- Mg-Sc-In compound MgSc₆In (P4/mmm), Sc-site Ta (next to 2 In, 2 Mg and 8 Sc), 1 in 24: PBEsol substitution energy 0.7 eV
- Cs₂GeSe₄ (C2/m), Cs-site Ba (site 2 of 2), 1 in 12: HSE06 substitution energy -0.4 eV
- Ca-Ir-Sn compound Ca₃Ir₄Sn₄ (I4̄2m), Sn-site Cd, 1 in 12: PBEsol substitution energy 1.3 eV
- Ti-Au-Zn compound Ti₄AuZn (P4/mmm), Ti-site Zr (next to 8 Ti and 4 Zn), 1 in 16: WC (remark: doubtful: it includes the strain energy of another functional's geometry) substitution energy 0.1 eV
- ordered Sn₀.₃₇₅Si₀.₆₂₅ (P4̄m2), Sn-site Ga (site 2 of 2), 1 in 12: HSE06 (remark: doubtful: it includes the strain energy of another functional's geometry) substitution energy 0.2 eV
- In₅AlP₃As₃ (P1), P-site Si (site 3 of 3), 1 in 6: PBEsol substitution energy 1.7 eV
- ordered Sn₀.₅Ge₀.₂₅Si₀.₂₅ (Pm), Sn-site Al (site 4 of 6), 1 in 12: HSE06 (remark: doubtful: it includes the strain energy of another functional's geometry) substitution energy 0.2 eV
- Ca2Zn4InGa3 (P-4m2), Sn substituting for In, 1 in 4: PET-MAD-S 1.6 (machine-learned potential) substitution energy 0.1 eV
- Ir-Zn compound Ir₃Zn (I4/mmm), Zn-site Cd, 1 in 8: r2SCAN+SOC substitution energy 1.3 eV
- ZrSn₃Se₈ (zirconium tin selenide) (P1̄), Se-site S (site 1 of 4), 1 in 16: PET-OMat-S (machine-learned potential) (remark: doubtful: it includes the strain energy of another functional's geometry) substitution energy -0.1 eV
- TaP (tantalum phosphide) (I4₁md), P-site As, 1 in 18: r2SCAN substitution energy 0.9 eV
- SrCuO₂ (strontium copper oxide) (Cmcm), Cu-site Hf, 1 in 8: HSE06 (remark: doubtful: the cells may differ in a second way, such as a distortion that only some of them made, so their differences needn't come from the stated change) substitution energy -6.1 eV
- cubic Laves phase CaRh₂, Ca-site Ta, 1 in 8: r2SCAN (remark: doubtful) substitution energy 0.9 eV
- InBiTe₂ (indium bismuth telluride) (R3m), In-site Tl, 1 in 7: optB86b-vdW (remark: doubtful: it includes the strain energy of another functional's geometry) substitution energy -0.2 eV
- Cu2ZnGeTe4 (I-42m), V substituting for Ge, 1 in 5: r2SCAN+rVV10 (remark: doubtful: it includes the strain energy of another functional's geometry) substitution energy -0.3 eV
- Ir-Ga compound Ir₇Ga (Fm3̄m), Ga-site Hg, 1 in 4: LDA substitution energy 2.3 eV
- Au4AgCu2Sn5 (P3m1), Ga substituting for Au (site 2 of 4), 1 in 12: r2SCAN substitution energy 0.5 eV
- C11b Cr₂Al, Al-site Ir, 1 in 9: PBEsol substitution energy 0.4 eV
- Mg-Pd-In compound MgPd₃In₃ (R3̄m), In-site Pb, 1 in 12: TM (remark: doubtful: it includes the strain energy of another functional's geometry) substitution energy 0.8 eV
- pyrite-type MgO₂, Mg-site Ag, 1 in 16: r2SCAN substitution energy 6.8 eV
- Zn2HfO4 (Pbam), Nb substituting for Hf, 1 in 4: r2SCAN (remark: doubtful: two programs disagree under PBEsol) substitution energy 3.2 eV
- RbTlCdSe2 (C2/m), P substituting for Se (3-fold site), 1 in 12: HSE06 substitution energy 2.4 eV
- rutile IrO₂, O-site S, 1 in 16: mBEEF (remark: doubtful: it includes the strain energy of another functional's geometry) substitution energy 2.3 eV
- Ba2MgAu3Ge4 (P-4m2), Si substituting for Ge (site 1 of 3), 1 in 16: HSE06 substitution energy 0.2 eV
- Zr-Pt-Pd compound Zr₆PtPd (Pm3̄), Zr-site Ti, 1 in 24: r2SCAN substitution energy 0.1 eV
- Ga₆Al₂N₃As₅ (P1), N-site C (site 2 of 3), 1 in 6: r2SCAN substitution energy 1.9 eV
- Pd2AgSn4 (R-3m), Sb substituting for Sn (10-fold site), 1 in 16: r2SCAN substitution energy 0.2 eV
- wurtzstannite Cu₂ZnSnS₄, Zn-site Cd, 1 in 4: rev-vdW-DF2 (remark: doubtful: it includes the strain energy of another functional's geometry) substitution energy 0.4 eV
- Ti-Al compound Ti₃Al (P6₃/mmc), Ti-site Au, 1 in 18: vdW-DF-cx (remark: doubtful: it includes the strain energy of another functional's geometry) substitution energy -0.2 eV
- In₂NP (P3m1), In-site Si (site 2 of 6), 1 in 18: r2SCAN (remark: doubtful) substitution energy -1.2 eV
- Sc₃AsS₂ (P3̄m1), As-site Sb, 1 in 4: PBEsol+SOC substitution energy 1.4 eV
- WSTe, Te-site Bi in a sheet, 1 in 12: HSE06 (remark: doubtful: it includes the strain energy of another functional's geometry) substitution energy 1.7 eV